Computed values

Compound & Space group & Case & Functional & Remark & Result \\
\hline
rutile TiO2 & P42/mnm & vacancy of O, charge +1, spin 1/2, about Cs symmetry, nucleus: O with 3 Ti at 1.75 to 2.03 Å, 2.03 Å from the atom with the most spin & HSE06 & the defect's images may have set the spin's place; its structure isn't quite that of the measured centre & principal component of A(¹⁷O) with the smallest absolute value 1.33 MHz; ¹⁷O A-tensor eigenvalue of intermediate magnitude 7.34 MHz; ¹⁷O HFC principal value A_ii (greatest in magnitude) 9.80 MHz; core spin-polarisation contribution to A_iso(¹⁷O) -1.36 MHz \\
orthorhombic MoGe₂ & - & crystal structure from r2SCAN, cell edges b, a, c in order of increasing length & LAK + Boltzmann transport with a constant mean free path & the same calculation in r2SCAN missed its lab check; a component's sign depends on the scattering that is assumed & ordinary Hall coefficient R_0 at 295 K in a weak field parallel to a (negative for electron-like carriers) 55.7 ×10⁻¹⁰ m³/C; ordinary Hall coefficient R_0 at 295 K in a weak field parallel to b (negative for electron-like carriers) -58.8 ×10⁻¹⁰ m³/C; low-field ordinary R_H (295 K, H ∥ c) -28.7 ×10⁻¹⁰ m³/C; direction-averaged ordinary low-field Hall coefficient R_H at 295 K (negative for electrons) -10.6 ×10⁻¹⁰ m³/C \\
3R-MoS2 & R3m & Cr on Mo's site & DD-RSH-CAM & this method missed its lab check on levels & emission bandwidth at 300 K for electron capture by a center of charge 0 0.19 eV \\
diamond (C) & - & Cᵢ–Hᵢ center, charge 0, spin 1/2, about Cs symmetry, nucleus: C with 4 C at 1.49 to 1.56 Å, 2.21 Å from the atom with the most spin, mean of 2 alike & r2SCAN on HSE06 geometries & in a test radical the isotropic part was over 25% off the all-electron value & A_iso(¹³C) 39.5 MHz; dipolar ¹³C hyperfine coupling constant T (A∥ = a_iso + 2T) 3.42 MHz \\
CH₃CH dissociation into CH₃ and CH on the Al-terminated (110) surface of γ-TiAl & - & - & RPBE//rev-vdW-DF2 & - & E_a from the adsorbed reactant 1.39 eV \\
gas-phase dissociative ionization e⁻ + HiPr-amd → CH3CHNHC(CH3)NCH(CH3)2⁺ + CH3 + 2 e⁻ & - & parent molecule: N,N'-diisopropylacetamidine & ωB97M-V//ωB97X-D3(BJ) & - & 0 K thermochemical threshold energy 8.96 eV \\
breakdown of COOH already adsorbed on Co/Si-terminated CoSi(100) into CO* and OH* & - & - & harmonic transition-state theory on RPBE//rev-vdW-DF2 & the saddle is mainly another motion than the bond's breaking & base-10 logarithm of the forward reaction rate constant in s⁻¹ at 200 °C 8.0; base-10 logarithm of the forward reaction rate constant in s⁻¹ at 300 °C 9.0; base-10 logarithm of the forward reaction rate constant in s⁻¹ at 400 °C 9.7; log10 of the site-normalized backward rate constant in s⁻¹ at unit coverages, 300 °C -3.6 \\
the gas-phase reaction SiCl(CH3)3 → SiCl(CH3)2 + CH3 & - & - & a collision-limit estimate on r2SCAN-D4//PBE0-D3(BJ) with Lindemann falloff & not checked against measurements & decadic logarithm of the maximum rate coefficient in s⁻¹ at 300 °C in 100 Pa of N₂ -13.6 \\
MgO & Fm-3m & C on O's site, charge -2, no free-carrier scattering, 1e20 defects/cm³ & HSE06 (partly with r2SCAN force constants) + T-matrix and Boltzmann transport & the same calculation in r2SCAN missed its lab check on dopants that give free carriers & lattice thermal conductivity at 300 K with defect scattering from the mass difference only 54.6 W/(m·K) \\
Sc-doped wurtzite AlN with Sc on 16.7% of cation sites & - & (0001) film, -2% epitaxial strain, one Al₄₀Sc₈N₄₈ SQS supercell, single-domain state & LDA & not checked against measurements & piezoelectric stress coefficient e33 1.59 C/m²; piezoelectric stress coefficient e31 -0.80 C/m²; piezoelectric stress coefficient e15 -0.47 C/m²; clamped-film piezoelectric coefficient e31,f -1.46 C/m² \\
Al3Sc & Pm-3m & free-standing 0.55 nm diameter [110] nanowire, 8 atoms per repeat, as Al6Sc2, 300 K, current along the wire & RPBE on rescaled r2SCAN geometries & not checked against measurements & Sharvin conductance at a Fermi-level offset of -0.2 eV 3.00 G₀; Sharvin conductance at a Fermi-level offset of -0.1 eV 3.05 G₀; Sharvin conductance at a Fermi-level offset of +0.1 eV 4.83 G₀; Sharvin conductance at a Fermi-level offset of +0.2 eV 3.59 G₀ \\
Mo-Al compound Mo₃Al & Pm3̄n, No. 223 & Oᵢ diffusion & r2SCAN & not checked against measurements & migration barrier for 3D diffusion without ZPE correction 0.48 eV; 3D migration energy barrier E_m with zero-point correction 0.44 eV \\
clean InP(110) & - & reaction AsH2C(CH3)3(g) → AsHC(CH3)3* + H* (dissociative adsorption; AsHC(CH3)3 goes to the In atom and H to the P atom) at two top atoms that surface each other across a trough (bare In and bare P), 1.47 nm² cell & HSE06-D3(BJ)//r2SCAN+rVV10 & not checked against measurements & energy of adsorption of the unreacted species (exothermic taken as negative) -1.23 eV; ΔE_rxn (separated reactants → product) -1.03 eV \\
InP (space group F-43m) doped with 6.1×10²⁰ cm⁻³ S occupying 3.12% of the P sublattice & - & periodic impurity array (q = 0), undoped r2SCAN+rVV10 latt. params., w/o SOC & r2SCAN & not checked against measurements & electron–dopant scattering potential (rms matrix element × cell volume) for states 0.93 Å⁻¹ apart and 0.90 eV from the band edge 110 eV Å³ \\
otherwise hydrogen-terminated 4H-SiC(0001̄) surface with steps one bilayer high & - & reaction NH2* → NH* + H* (decomposition of an adsorbed fragment; the group's H moves to a surface Si atom that is two bonds from its site) at two neighbouring atoms of a step's edge (Si-NH2 and bare Si), 2.62 nm² surface cell & transition-state theory on RPBE//r2SCAN+rVV10 & r2SCAN+rVV10 missed its lab check on barriers & log₁₀ of the first-order rate constant for barrier crossing at 1100 °C, in s⁻¹ 7.2; log₁₀ of the first-order rate constant for barrier crossing at 1350 °C, in s⁻¹ 8.0; log₁₀ of the first-order rate constant for barrier crossing at 1600 °C, in s⁻¹ 8.7 \\
m-HfO₂ & - & F_O–v_O center, O site (4 × Hf, 2.14–2.25 Å) + O site (3 × Hf, 2.04–2.14 Å), q = +1 & r2SCAN & such values missed their lab check & initial-state O 1s core-level binding energy shift relative to the pristine crystal, averaged over 2 atoms at 2.4 Å from the defect center (lower value of 2 inequivalent site types at that distance) 0.28 eV; initial-state ΔE_B(O 1s) w.r.t. perfect crystal (one atom at r = 2.4 Å from defect center, higher-valued of 2 site types at this r) 0.34 eV; initial-state O 1s core-level binding energy shift relative to the pristine crystal for an atom 3.0 Å from the defect center 0.48 eV; initial-state O 1s core-level binding energy shift relative to the pristine crystal for an atom 3.1 Å from the defect center 0.25 eV; initial-state O 1s core-level binding energy shift relative to the pristine crystal for an atom 3.4 Å from the defect center 0.24 eV; initial-state O 1s core-level binding energy shift relative to the pristine crystal for an atom 3.5 Å from the defect center 0.23 eV \\